compound & symmetry & system & functional & remark & result \\
\hline
Co2NiAl5 & I4mm & +2.4% [100] uniaxial strain & HSE06 & - & density of states within about 0.2 eV of the Fermi level 0.309 states/eV per atom \\
Sc3PbO & Pm-3m & - & HSE06 & - & density of states within about 0.2 eV of the Fermi level 0.872 states/eV per atom \\
In3AlAs4 & R-3m & on the lattice of In3AlP4 & MS-B86bl & doubtful & density of states within about 0.2 eV of the Fermi level 0.426 states/eV per atom \\
HfZrNi2Au & Cmmm & - & r2SCAN & - & density of states within about 0.2 eV of the Fermi level 0.563 states/eV per atom \\
TiNbSi4 & F222 & -3.6% uniaxial strain along [010], other dimensions held & LDA & - & density of states within about 0.2 eV of the Fermi level 0.254 states/eV per atom \\
Zr2Ni7 & C2/m & - & PBEsol & - & density of states within about 0.2 eV of the Fermi level 0.853 states/eV per atom \\
WSTe & P2/m & in the unit cell of TiSTe & rVV10 & - & density of states within about 0.2 eV of the Fermi level 0.534 states/eV per atom; shear modulus (Hill average) 23.48 GPa; Young's modulus (Hill average) 56.94 GPa; Poisson's ratio (Hill average) 0.212 \\
Hf2VS2Se4 & Cm & - & r2SCAN+SOC & - & density of states within about 0.2 eV of the Fermi level 0.361 states/eV per atom; largest spin moment on one atom 1.433 μB; largest orbital moment on one atom, in size 0.021 μB \\
PdAgBr6 & C2/m & biaxially strained by +1.5% in the (001) plane & TASK & - & density of states within about 0.2 eV of the Fermi level 0.353 states/eV per atom \\
delta-Pd2Al3 & P-3m1 & +3.38% shear strain between [0001] and [11-20] & revTPSS & - & density of states within about 0.2 eV of the Fermi level 0.240 states/eV per atom \\
Ti2Se & P6_3/mmc & - & mBEEF & - & density of states within about 0.2 eV of the Fermi level 0.695 states/eV per atom \\
Sc4Fe & I4/m & uniaxial [001] strain of +3%, laterally clamped & r2SCAN & - & density of states within about 0.2 eV of the Fermi level 0.934 states/eV per atom; energy relative to the unstrained cell 8.454 meV/atom; uniaxial stress, positive in tension 4.181 GPa \\
Pt2CoAl3 & P4/mmm & - & HSE06 & - & density of states within about 0.2 eV of the Fermi level 0.221 states/eV per atom \\
SnPb3 & Pmmn & on the lattice of GePb3 & PBEsol & - & density of states within about 0.2 eV of the Fermi level 0.197 states/eV per atom \\
ordered Y2Sn0.5Ge0.5Se & P2/m & - & LAK & - & density of states within about 0.2 eV of the Fermi level 0.203 states/eV per atom \\
CuZn2Ge & P6_3/mmc & in the unit cell of IrZn2Ge & vdW-DF-C09 & - & density of states within about 0.2 eV of the Fermi level 0.308 states/eV per atom \\